Calculated properties

According to HSEsol, Cs2AgRhCl6 (cesium silver rhodium chloride) (Fm-3m, No. 225) has a net magnetic moment μ of 0.0 Bohr magnetons per atom.